Computed values

Q: What does r2SCAN+D3(BJ)-ATM give for ilmenite cadmium metastannate (space group R-3) (-1.2% uniaxial strain along [1-100]) (remark: doubtful)?
A: The hole conductivity effective mass (directional harmonic mean) is 2.613 m₀.

Task: estimate the r2SCAN meta-GGA result for BaCaSeTe (space group R3m).
Answer: hole conductivity effective mass (directional harmonic mean) 0.467 m₀

Task: estimate the HLE16 result for CrAlF6 (space group R-3).
Answer: hole conductivity effective mass (directional harmonic mean) 5.340 m₀, maximum site-projected spin moment 3.120 Bohr magnetons, spin-orbit-induced magnetic anisotropy energy (positive for an easy axis) -0.001 meV/atom, magnetocrystalline anisotropy constant K (K > 0 for an easy axis) -0.016 MJ/m³ and orbital moment m_orb of the most strongly magnetic element -0.039 Bohr magnetons

Task: estimate the DFT (PBEsol) result for Tl2ZnSnSe4 (space group I-42m) (remark: doubtful: the gap is so narrow that the bands may be inverted).
Answer: hole conductivity effective mass (directional harmonic mean) 0.433 m₀

Q: What does rev-vdW-DF2 give for Sn3O4 (space group P21/c) (+1.5% uniaxial strain along [001])?
A: The hole conductivity effective mass (directional harmonic mean) is 2.325 m₀, the energy difference ΔE with respect to the unstrained lattice is 0.810 meV/atom and the tension-positive uniaxial stress is 1.146 GPa.

Q: What does DFT (PBEsol) give for beta-Si3N4 (space group P63/m) (-2.4% uniaxial strain along [0001], other dimensions held)?
A: The hole conductivity effective mass (directional harmonic mean) is 1.101 m₀, the energy difference ΔE with respect to the unstrained lattice is 10.96 meV/atom and the tension-positive uniaxial stress is -13.86 GPa.

Task: estimate the LAK result for SrLa2HfO6 (space group R-3).
Answer: hole conductivity effective mass (directional harmonic mean) 1.722 m₀

Q: What does r2SCAN meta-GGA give for LuAl2CNO (space group R-3m)?
A: The hole conductivity effective mass (directional harmonic mean) is 0.441 m₀.